Computed values

compound	symmetry	system	lab value	theory	remark	result
CsCl-type ScAl	-	-	-	DFT-r2SCAN	-	root mean square Fermi velocity 5.25 10⁵ m/s; plasma frequency ω$_{p}$ along a 3.67 eV; plasma frequency along the b axis 3.67 eV; ω$_{p}$,c 3.67 eV
LaRhAuGe$_{2}$	P4/nmm, #129	-	-	r2SCAN with the coupling to phonons	-	r2SCAN Sommerfeld coefficient 8.57 mJ/(mol K²)
Ba$_{3}$TeO$_{4}$Br$_{2}$	Amm2, #38	-	-	DFT-r2SCAN	-	modulus of rigidity (G) 16 GPa; elastic modulus 41 GPa
A-type dysprosium(III) oxide	-	-	Dy2O3 (Ia-3): shear modulus = 65 GPa (ceramic, 298 K, extrapolated to zero porosity), Young's modulus = 170 GPa (nonporous)	r2SCAN+rVV10	-	modulus of rigidity (G) 59 GPa; elastic modulus 157 GPa
HfTeO$_{5}$	C2/c, #15	-	-	DFT-HSE06	-	theoretical E$_{g}$ (direct) 4.07 eV
ordered ZnTe$_{0.5}$Se$_{0.5}$	R3m, #160	start: r²SCAN	ZnTe0.5Se0.5 (alloy, F-43m): band gap = 2.3 eV	GW (G0W0@r2SCAN)	-	theoretical E$_{g}$ 1.80 eV
ordered ZnSe$_{0.5}$S$_{0.5}$	P$\bar{4}$m2, #115	temperature: 300	-	DFT-PBEsol	-	lattice thermal conductivity along the most conductive direction at 300 K from the Boltzmann transport equation with PBEsol 19.51 W/(m K); average lattice thermal conductivity of the isotopically pure crystal at 300 K (BTE, PBEsol) 19.77 W/(m K); relative contribution of four-phonon processes to the scattering of heat-carrying modes at 300 K, from the Boltzmann transport equation with the PBEsol functional 15.3 %; thermal-conductivity-weighted median phonon mean free path Λ$_{50}$ at 300 K (Boltzmann transport, PBEsol) 346.6 nm; κ$_{lat}$ (a axis, 300 K, PBEsol BTE) 19.51 W/(m K); κ$_{ph}$,b (300 K, PBEsol BTE) 19.51 W/(m K)
MgZrO$_{3}$ (magnesium zirconium trioxide)	R$\bar{3}$, #148	temperature: 300	-	DFT-HSE06	-	lattice thermal conductivity along the c axis at 300 K (BTE, HSE06) 8.45 W/(m K)
Er$_{7}$Au$_{2}$Te$_{2}$	C2/m, #12	-	-	r2SCAN+rVV10	4f moments left out; the magnetic order is undecided	largest atomic magnetic moment 0.16 μB; saturation magnetization 0.04 T; spin polarization ratio at the Fermi energy (absolute value) 9 %
V$_{2}$WCr	Immm, #71	-	-	DFT-PBEsol	-	net magnetic moment μ 0.00 μ_B/atom
CaMg$_{2}$Ga$_{2}$N$_{4}$	P4$_{2}$/m, #84	temperature: 300	-	Boltzmann equation in the hybrid HSE06	-	average lattice thermal conductivity at 300 K from the Boltzmann transport equation (HSE06) 5.76 W/(m K); lattice contribution to the thermal conductivity at 300 K, minimized over direction (Boltzmann equation, HSE06 hybrid functional) 3.69 W/(m K); max/min LTC anisotropy at 300 K (DFT-HSE06 + BTE) 2.68; average frequency-normalised phonon broadening at 300 K at the HSE06 level 1.8 %; off-diagonal share of the phonon thermal conductivity at 300 K calculated with HSE06 7.00 %
HfMoGe	Pnma, #62	-	-	r2SCAN, for the best-conducting or the mean polarisation	above a zero of ε1 at 1.35 eV that is too damped to count	lowest plasmon resonance energy (max-conductivity or avg. polarization) 20.21 eV